Calculated properties

r2SCAN+rVV10 predicts that Sm3AlO6 (Cmc21) has a calculated density of 6.86 g cm⁻³ and an E$_{hull}$ (compound itself excluded from the hull) of 23 meV atom⁻¹.